We ran DFT (r2SCAN) on the (121) surface plane of CaMgPt2P2 in Pmc21 and found that its surface energy σ is 1.14 J/m2.
When the (100) surface of antiperovskite Sc3InN in Pm-3m is calculated with DFT (r2SCAN), the surface energy σ is 1.45 J/m2.
When the (103) surface plane of Sr2CaTi3O9 in P4/mmm is calculated with DFT (r2SCAN), the surface energy σ is 1.20 J/m2.
When the (210) surface plane of A15 V3Sb is calculated with DFT (r2SCAN), the surface energy σ is 2.25 J/m2.
We ran r2SCAN+rVV10 on the (110) surface plane of Mg3CdS4 in I-42m and found that its surface energy σ is 0.73 J/m2.
When the (110) surface plane of V2Te2O9 in Fdd2 is calculated with r2SCAN+rVV10, the surface energy σ is 0.64 J/m2.
We ran DFT (r2SCAN) on the (10-11) surface plane of Ta4V9 in R-3m and found that its surface energy σ is 2.67 J/m2.
When the (332) surface plane of Zr4ZnSi in P4/mcc is calculated with DFT (r2SCAN), the surface energy σ is 1.91 J/m2.
We ran DFT (r2SCAN) on the (10-14) surface of UVC2 in R-3m and found that its surface energy σ is 1.37 J/m2.
When the (311) surface plane of Hf3Zn3N in Fd-3m is calculated with DFT-PBEsol, the surface energy σ is 2.13 J/m2.
When the (1-20) surface plane of Ca35RuN12Te18 in P1 is calculated with r2SCAN+rVV10, the surface energy σ is 0.74 J/m2.
We ran DFT (r2SCAN) on the (100) surface plane of Zr2Ti3Si4 in P21/c and found that its surface energy σ is 2.03 J/m2.
When the (221) surface of L12 Cu3Ag in Pm-3m is calculated with DFT (r2SCAN), the surface energy σ is 1.43 J/m2.
When the (101) surface plane of W13Mo3 in Amm2 is calculated with DFT (r2SCAN), the surface energy σ is 3.62 J/m2.
We ran DFT (r2SCAN) on the (11-1) surface plane of La8Sc7VO24 in P-1 and found that its surface energy σ is 1.32 J/m2.
We ran DFT (r2SCAN) on the (211) surface of V6CoRh in Pm-3 and found that its surface energy σ is 2.97 J/m2.
When the (101) surface plane of Rh2As in Pnma is calculated with DFT-PBEsol, the surface energy σ is 1.63 J/m2.
When the (001) surface plane of Zr4CuAl in I422 is calculated with DFT (r2SCAN), the surface energy σ is 1.84 J/m2.
When the (011) surface plane of MnP-type PtGe is calculated with r2SCAN+rVV10, the surface energy σ is 1.25 J/m2.
We ran DFT (r2SCAN) on the (110) surface plane of Gd2Zn in I4/mmm and found that its surface energy σ is 1.05 J/m2.
We ran r2SCAN+rVV10 on the (001) surface plane of CuIn2Ga2Sb2PTe2 in I-4m2 and found that its surface energy σ is 0.41 J/m2.
We ran DFT-PBEsol on the (311) surface plane of LuScRu2 in Fm-3m and found that its surface energy σ is 1.92 J/m2.
We ran DFT (r2SCAN) on the (001) surface plane of HfPd2 in I4/mmm and found that its surface energy σ is 1.70 J/m2.
When the (31-1) surface plane of Ag4In3(AsSe6O24)(SeO4)2 in C2/m is calculated with DFT (r2SCAN) (remark: perhaps lowered by a distortion), the surface energy σ is 0.36 J/m2.
We ran DFT (r2SCAN) on the (061) surface plane of Hf3Zr6O in Cmc21 and found that its surface energy σ is 1.85 J/m2.
We ran DFT (r2SCAN) on the (100) surface of HfOsSb in F-43m and found that its surface energy σ is 1.67 J/m2.
When the (20-21) surface plane of Y8Sc18AlN27 in P3m1 is calculated with DFT (r2SCAN), the surface energy σ is 1.45 J/m2.
When the (101) surface plane of tetragonal HfO2 is calculated with DFT (r2SCAN), the surface energy σ is 1.31 J/m2.
We ran DFT (r2SCAN) on the (130) surface plane of Zr4SiN2 in Cmcm and found that its surface energy σ is 1.59 J/m2.
We ran DFT (r2SCAN) on the (001) surface plane of KV3O7 in C2/m and found that its surface energy σ is 0.41 J/m2.
When the (31-1) surface plane of Ga2TeS2 in Cc is calculated with r2SCAN+rVV10, the surface energy σ is 0.43 J/m2.
We ran DFT (r2SCAN) on the (-111) surface plane of Nb48InSi15 in P1 and found that its surface energy σ is 2.39 J/m2.